Computed values

Compound	Symmetry	Method	Result
GdLiO2	P21/c	DFT-r2SCAN	energy above the convex hull 11 meV atom⁻¹; E_coh per atom 5.88 eV per atom; mass density 5.99 g cm⁻³
scandium(III) telluride	Fdd2	r2SCAN+rVV10 shifted to the HSE06 gap	refractive index at 589 nm for light polarized along a 3.29; refractive index at 589 nm for light polarized along b 4.06; refractive index nc at 589 nm 3.45
CsLiBi2Se4	Cmcm	r2SCAN+rVV10	Li–Se nearest-neighbor distance 2.47 Å; Bi–Se nearest-neighbor distance 2.90 Å; Cs–Se nearest-neighbor distance 3.48 Å
Pu3PtNa3S8	R-3m	DFT-r2SCAN	abs(m_spin) on Pu (SOC) 4.51 μB; total spin moment (SOC included) 14.54 μB per formula unit
LaYO2Br2	P4mm	DFT-HSE06	computed direct gap Eg^dir 5.35 eV; computed Eg (with SOC) 5.21 eV; computed minimum vertical band gap in the presence of SOC 5.21 eV
AlPt4Sc2Si3	P-4m2	DFT-r2SCAN	heat of formation -1.07 eV per atom
Ir2RhNi	C2/m	DFT-r2SCAN	saturation magnetization 0.27 T; spin polarization of the density of states at the Fermi level -27 %
AlGaLi2Te4	I-4	r2SCAN+rVV10	conduction-band density-of-states effective mass 0.52 m0; effective conduction band density of states (300 K) 9.5e+18 cm^-3; energy separation to the next conduction band 0.78 eV; valence-band hole effective mass 0.65 m0; density of states effective mass of holes 0.64 m0; effective valence band density of states (300 K) 1.3e+19 cm^-3
Mg3Y2Ca	P4/mmm	DFT-r2SCAN	heat of formation -0.10 eV per atom
Fe2MnSc2	Pmmn	DFT-r2SCAN	atomic volume 16.8 A^3/atom
Fe4O5F3	P1	r2SCAN+U	shear modulus 65.9 GPa; tensile modulus 172 GPa; Poisson's ratio ν 0.30; mass density 4.64 g cm⁻³; incompressibility K 132 GPa; universal anisotropy index (5G_V/GR + KV/KR − 6) 1.7
AlIrMg	P-62m	DFT-r2SCAN	unscreened Drude plasma energy 4.75 eV; smallest principal Drude plasma energy ħω_p 4.57 eV; lowest bulk plasmon energy 17.97 eV; Q_LSP (−ε′/ε″) at 633 nm 0.16; total solar absorptance of an opaque surface 35 %; luminous transmittance T_lum for a 10 nm thin film 20 %